Relaxed structures from a DFT study of Ca on Al's site next to Zr on Al's site in AlN (P63mc)

They can include metastable forms, forms that only their symmetry keeps from distorting, and reference structures, such as a clean host or a free molecule. Many lattices were held, and may come from another functional. Learned potentials proposed many of the starting structures, and made any amorphous part.

A supercell with the defect (78 Al, 1 Ca, 80 N and 1 Zr atoms, charge -1, net moment 1 μB), relaxed in HSE06:
160
Lattice="-12.4285 0 0 6.2142 -5.3817 9.9579 -1.5536 13.4542 0" pbc="T T T"
Al -6.207 1.797 0.008
Al -12.446 1.878 0.018
Al -9.266 1.879 0.016
Al -10.87 4.5 0.002
Al -7.74 4.507 0.014
Al -12.432 7.168 0.005
Al -9.299 7.151 0.01
Al -6.21 7.179 0.009
Al -3.128 7.156 0.013
Al -1.595 9.78 0.015
Al -4.671 9.861 0.003
Al -3.175 12.534 0.016
Al -6.216 12.553 0.013
N -11.2 -0.702 1.833
N -7.525 -0.746 1.802
N -10.875 9.556 1.796
N -4.626 -0.897 1.905
N -1.634 -0.898 1.903
N -9.314 1.807 1.913
N -6.179 1.845 1.902
N -3.112 1.8 1.893
N -0.047 1.881 1.905
N -10.872 4.486 1.901
N -7.752 4.483 1.916
N -4.652 4.502 1.901
N -1.58 4.496 1.895
N -9.282 7.112 1.909
N -0.032 7.115 1.901
N -6.211 7.175 1.913
N -3.119 7.178 1.914
N -7.77 9.864 1.905
N -4.669 9.858 1.912
N -1.556 9.856 1.914
Ca -10.916 11.672 2.402
Al -7.721 0.934 2.482
Al -4.657 0.896 2.48
Al -1.557 0.901 2.475
Al -10.939 0.968 2.491
Al -9.318 3.598 2.495
Al -6.194 3.605 2.493
Al -3.112 3.585 2.482
Al -0.019 3.636 2.494
Al -10.872 6.277 2.481
Al -7.743 6.263 2.515
Al -4.663 6.284 2.503
Al -1.577 6.267 2.492
Al -9.317 8.91 2.477
Al -0.004 8.906 2.482
Al -6.222 8.965 2.504
Al -3.113 8.969 2.498
Al -7.734 11.685 2.482
Al -4.682 11.652 2.506
Al -1.635 11.685 2.491
N -6.216 -1.786 4.391
N -3.114 -1.793 4.4
N -0.013 -1.793 4.397
N -7.765 0.904 4.392
N -4.66 0.895 4.385
N -1.551 0.898 4.382
N 1.546 0.914 4.398
N -9.324 3.593 4.39
N -6.209 3.589 4.391
N -3.106 3.584 4.383
N -0.003 3.604 4.392
N -7.752 6.281 4.423
N -4.663 6.281 4.411
N -1.558 6.277 4.389
N 1.554 6.278 4.382
N -9.325 8.966 4.384
N -6.218 8.961 4.417
N -3.107 8.973 4.392
N 0.002 8.965 4.39
N -9.328 -1.793 4.658
Al -7.768 -0.889 5.022
Al -4.666 -0.896 4.984
Al -1.557 -0.894 4.981
Al 1.539 -0.886 5.019
Al -9.322 1.792 4.975
Al -6.212 1.791 4.976
Al -3.106 1.787 4.968
Al -0.005 1.804 4.978
Al -7.768 4.473 4.973
Al -4.656 4.475 4.974
Al -1.557 4.486 4.975
Al 1.554 4.488 4.98
Al -9.328 7.18 4.97
Al -6.205 7.174 5.031
Al -3.1 7.182 4.975
Al 0.001 7.175 4.971
Al -7.786 9.877 4.967
Al -4.657 9.874 4.975
Al -1.544 9.87 4.975
Al 1.554 9.858 5.029
N -6.237 -3.564 6.861
N -3.095 -3.568 6.858
N 0.011 -3.584 6.876
N 3.114 -3.626 6.931
N -7.747 -0.871 6.918
N -4.656 -0.894 6.885
N -1.551 -0.893 6.878
N 1.522 -0.878 6.92
N -6.211 1.79 6.874
N -3.101 1.777 6.864
N -0.003 1.803 6.879
N 3.102 1.79 6.878
N -7.777 4.463 6.856
N -4.651 4.455 6.863
N -1.551 4.48 6.865
N 1.553 4.484 6.879
N -9.341 7.178 6.859
N -3.082 7.185 6.863
N 0.003 7.173 6.864
N -6.19 7.165 6.983
Al 3.105 -1.793 7.415
Al -7.831 6.25 7.442
Al -6.227 9.046 7.441
Al -6.214 -1.774 7.481
Al -3.099 -1.779 7.473
Al -0.006 -1.793 7.481
Al -7.769 0.91 7.48
Al -4.658 0.9 7.469
Al -1.546 0.896 7.469
Al 1.546 0.904 7.48
Al -6.221 3.582 7.452
Al -3.089 3.564 7.454
Al -0.001 3.59 7.472
Al 3.099 3.577 7.473
Al -4.583 6.234 7.46
Al -1.536 6.272 7.454
Al 1.543 6.277 7.467
Al -3.104 8.982 7.452
Al -0.002 8.958 7.481
Al 3.124 8.955 7.491
N -1.55 -4.459 9.34
N -4.627 -4.192 9.311
N -3.055 3.529 9.333
N -6.235 3.571 9.337
N 4.441 6.108 9.312
N -4.465 6.158 9.337
N -1.5 6.258 9.332
N 1.552 -4.491 9.38
N 4.684 -4.495 9.394
N 0.002 -1.796 9.378
N 3.105 -1.795 9.351
N -6.231 -1.734 9.372
N -3.074 -1.727 9.373
N -4.656 0.909 9.371
N -1.53 0.897 9.366
N 1.544 0.89 9.379
N 4.646 0.914 9.375
N 3.067 3.539 9.372
N 0.002 3.581 9.37
N 1.514 6.267 9.359
Zr -6.293 7.231 9.715
Al 3.108 -3.584 9.949
Al 1.557 -0.904 9.95
Al 4.638 -0.877 9.949
Al -4.619 4.377 9.931
Al -3.009 7.19 9.936
Al -1.551 4.48 9.952
